Q: What does RPBE-D3//r²SCAN+rVV10 give for SiH2Cl2* on rutile SnO2(110) fluorinated with 4.7 on-top and 4.7 bridging F per nm² (coverage 0.78 per nm², intact) (remark: not checked against measurements; depends on the slab's thickness; at best metastable, as a reacted form is lower in r2SCAN+rVV10)?
A: The E_ads (negative for stable adsorption) is -0.28 eV.

Q: What does scalar-relativistic PBE0 give for a single gas-phase pair of neutral Fe and Sn atoms (lowest electronic state found, head-on collision, by centre-of-mass energy) (remark: not checked against measurements)?
A: The distance of closest approach at 1000 eV is 0.613 Å and the distance of closest approach at 3000 eV is 0.4391 Å.

Q: What does RPBE//rev-vdW-DF2 give for MoCp(CO) adsorbed on Mo(111) (remark: the same calculation in rev-vdW-DF2 missed its lab check)?
A: The energy of formation from Mo(s), CH4(g), H2O(g) and H2(g) is 6.77 eV.

Task: estimate the PBEsol + Landauer transport result for the Σ85 (920)[001] symmetric tilt grain boundary in fcc Rh (remark: the same calculation in r2SCAN missed its lab check).
Answer: Sharvin-corrected specific resistance 0.378 fΩ m², average electron reflection coefficient 47.1 % and Landauer conductance per unit cross-sectional area 1.246 ×10¹⁵ S/m²

Task: estimate the one-shot HSE06 on r²SCAN+rVV10 orbitals and geometries result for a free-standing (001) film of 4 cation layers cut from monoclinic (P21/c) Hf0.5Zr0.5O2 (Hf and Zr in alternate planes, bare) (remark: not checked against measurements; the k-mesh can miss a band edge).
Answer: ionisation energy I measured to the upper of the slab's two vacuum levels 8.12 eV, ionization energy of the surface with the lower vacuum level 8.07 eV, EA (higher-vacuum-level surface) 2.92 eV, EA (lower-vacuum-level face) 2.88 eV and calculated VBM–CBM gap (counting any surface states) 5.2 eV

Q: What does PBE0-D3(BJ)//ωB97X-D3(BJ) give for the gas-phase dissociative electron attachment e⁻ + SiEtCl2 → SiEtCl + Cl⁻ (remark: not checked against measurements)?
A: The thermochemical threshold at 0 K is 0.04 eV.

Task: estimate the LC-ωPBE-D3(BJ)/SMD//B3LYP-D4 result for water attack on B(OH)2–OSi(OH)3 with B–O bond rupture in the aqueous phase (molecular model of borosilicate glass) (3 further explicit waters, in pure water, associative path) (remark: this method missed its lab check; the change with temperature is unreliable).
Answer: log10 of the per-bond transition state theory rate in s⁻¹ at 80 °C in pure H2O 3.9 and log10 of the per-bond transition state theory rate in s⁻¹ at 160 °C in pure H2O 3.8

Q: What does PBEsol ΔSCF on r²SCAN geometries give for the P vacancy (V_P) in gallium monophosphide (charge -1, atom: Ga with 3 P at 2.38 to 2.58 Å and 1 Ga at 2.77 Å, 2.0 Å from the defect) (remark: such values missed their lab check, which had only other elements)?
A: The change in gallium 2p binding energy from its perfect-crystal value is -0.56 eV.

Task: estimate the DFT-r2SCAN result for an O atom (neighbours Ga at 1.88 Å (which has 4 O), In at 2.07 Å (5 O), In at 2.12 Å (5 O); 2.76 Å from the defect) at an O vacancy holding one H (charge +1; as H on metal; the missing O was bonded to 2 Ga and 1 Zn; nearest metals Zn at 2.0 Å, Ga at 2.5 Å, Ga at 3.3 Å, In at 3.6 Å and In at 3.7 Å) in amorphous InGaZnO4 of low density (4.75 g/cm³) (remark: not checked against measurements; a learned potential made the glass; includes a lasting rearrangement of the glass; without the cell's charged background, about 0.2 eV higher per unit of positive charge; with the core hole its sign may differ).
Answer: O 1s binding energy shift without final-state effects, relative to the O average in the defect-free film 0.22 eV and defect-induced initial-state shift in the O 1s binding energy of the same atom -0.56 eV

Q: What does r²SCAN+rVV10 give for rock salt Al0.75Sc0.25N with compensating vacancies on 4.17% of the cation sites and compensating vacancies on 4.17% of the N sites (stress-free, one quasi-random Al34Sc12N46 cell)?
A: The effective coordination number around Al is 5.5, the d_mean(Al), bond length is 2.033 Å, the effective coordination number around Sc is 5.7, the d_mean(Sc), bond length is 2.155 Å, the effective coordination number around N is 5.4 and the d_mean(N), bond length is 2.058 Å.

Q: What does optB88-vdW//rev-vdW-DF2 give for the reaction CH3C(O)2CHC(CH)O* → CH3C(O)2CHC(C)O* + H* on Ru(10-11) (remark: not checked against measurements)?
A: The ΔrE for separately adsorbed species is -0.42 eV.

Q: What does r²SCAN-D4//ωB97X-D3(BJ) give for the dissociation of SnOBr into SnBr and O in the gas phase (remark: not checked against measurements)?
A: The BDE at 0 K is 3.56 eV.

Q: What does r²SCAN+rVV10 give for HBr adsorbed on bare Pt(111) (coverage 0.94 per nm², reacted: split into Br (on Pt) and H (on Pt), 1 Br-H bond opened) (remark: this method missed its lab check)?
A: The reactive adsorption energy E_ads vs. gas-phase adsorbate (more negative = stronger binding) is -1.81 eV.

Task: estimate the B3LYP-D4/C-PCM result for the intermediate in the aqueous cleavage of the Si-F bond of SiH(SiH3)2-F (a cluster model of silicon after a halogen's etch) by acid hydrolysis with H3O⁺ (3 further explicit waters, etchant at 1 mol/L, associative path; at this point: adduct).
Answer: distance between the central Si and the leaving F 1.732 Å, new-bond length d(Si–O) 2.341 Å and angle θ between the newly formed bond and the bond to the leaving group (LG) 175 degrees

Task: estimate the DFT-HSE06 result for D024 Pd3Zr (P63/mmc, hexagonal) (r2SCAN structure).
Answer: resistivity–mean free path product for transport along a, constant-λ approximation 41.3 ×10⁻¹⁶ Ω m², resistivity–mean free path product for transport along c, constant-λ approximation 24.4 ×10⁻¹⁶ Ω m² and resistivity-mean free path product ρλ in the constant-λ approximation (from the orientationally averaged conductivity) 33.6 ×10⁻¹⁶ Ω m²

Task: estimate the r²SCAN molecular dynamics result for the recoil ejection of SiHF from the surface of Si0.5Ge0.5(100)-(2×1), with one H on each dimer atom, then modified (added HF: 0.8 per nm²) (kick along the outward normal to the group SiHF as a whole, which has 2 Si-Si bonds to the surface and whose Si lies 1.47 Å below the highest atom, 1.22 nm² cell at 0 K, one trajectory after a recoil of 7.019 eV).
Answer: potential energy change at 10.3 fs 0.86 eV, potential energy change at 20.8 fs 2.18 eV, potential energy change at 34.3 fs 3.43 eV, potential energy change at 52.3 fs 4.67 eV, potential energy change at 79.3 fs 5.28 eV and potential energy change at 115.3 fs 5.40 eV

Task: estimate the HSE06 on r²SCAN geometries result for the inversion domain boundary of the type IDB* on (10-10) in zinc monoxide (P63mc, hexagonal) (remark: not checked against measurements).
Answer: planar fault energy 151 mJ/m²

Task: estimate the DFT-PBEsol result for C54 titanium digermanide (Fddd, orthorhombic) (with a the shortest axis and c the longest) (remark: not checked against measurements).
Answer: areal ballistic conductance for transport normal to the (001) plane 0.481 ×10¹⁵ S/m², areal ballistic conductance for transport normal to the (100) plane 0.588 ×10¹⁵ S/m², areal ballistic conductance for transport normal to the (010) plane 0.514 ×10¹⁵ S/m², areal ballistic conductance for transport normal to the (110) plane 0.567 ×10¹⁵ S/m², areal ballistic conductance for transport normal to the (101) plane 0.557 ×10¹⁵ S/m² and areal ballistic conductance for transport normal to the (011) plane 0.540 ×10¹⁵ S/m²

Q: What does detailed balance with unit sticking on rev-vdW-DF2 give for CH3CH2NHCH3/Ni(111) (remark: this method missed its lab check on binding energies)?
A: The log10 k_des(200 °C) in s⁻¹ is 5.4, the log10 k_des(300 °C) in s⁻¹ is 7.4 and the log10 k_des(400 °C) in s⁻¹ is 8.8.

Task: estimate the HSE06 ΔSCF on r²SCAN+rVV10 geometries result for a W atom (in F5W; bonded to 5 F, and to O of the surface) of the adsorbed product of the step O-H* + WF6 → O-WF5* + HF on hydroxylated α-Al2O3(0001), with 15.3 bridging OH per nm² (coverage 0.73 per nm²) (remark: its lab check passed, but had no case like this; its calibration, in a metal, may not carry over; the product may have lower forms; less sure, as electrons probably drifted into a level that the hole pulls down; functionals disagree widely; less sure for a transition metal in a compound).
Answer: tungsten 4f7/2 ionisation energy referred to the adsorbate-free surface's vacuum level after calibration against a single measured line 42.05 eV

Task: estimate the TASK result for V_O defect in the interface region of a-SiO2 on a-InGaZnO4 (1.3 Å into the amorphous InGaZnO4 from interface 1, at a site bonded to 1 Ga + 2 In) (remark: one site in one model; the glass itself may hold the carrier; not converged with the cell's size; a lower structure may be missing; the same calculation in HSE06 missed its lab check).
Answer: (+2/0) charge transition level above the VBM of amorphous InGaZnO4 2.00 eV

Task: estimate the ωB97M-V//ωB97X-D3(BJ) result for the gas-phase dissociative ionization e⁻ + HfCl(OMe)3 → HfCl(OMe)2⁺ + OCH3 + 2 e⁻ (remark: not checked against measurements).
Answer: thermochemical threshold at 0 K 11.64 eV

Q: What does r²SCAN on HSE06 geometries give for a substitutional C impurity at the O site neighboring a substitutional Mg impurity at the Si site (C_O–Mg_Si) in quartz (silicon(IV) oxide) (P3221, trigonal) (charge -1, spin 1/2, about C1 symmetry, nucleus: C with 1 O at 1.40 Å, 1 Si at 1.79 Å and 1 Mg at 2.06 Å, part of the defect and with the most spin) (remark: in a test radical the isotropic part was over 25% off the all-electron value)?
A: The ¹³C isotropic hyperfine parameter a_iso is 151 MHz and the dipolar part of the ¹³C hyperfine interaction, (A∥ − A_iso)/2 is 70.6 MHz.

Q: What does scalar-relativistic MP2 give for a single gas-phase pair of neutral Na and Cl atoms (lowest electronic state found, relative to the separate atoms) (remark: not checked against measurements)?
A: The pair potential V(r) at r = 0.9 Å is 68.06 eV, the pair potential V(r) at r = 1 Å is 46.13 eV, the pair potential V(r) at r = 1.1 Å is 32.26 eV, the pair potential V(r) at r = 1.2 Å is 22.65 eV, the pair potential V(r) at r = 1.3 Å is 15.36 eV and the pair potential V(r) at r = 1.4 Å is 9.634 eV.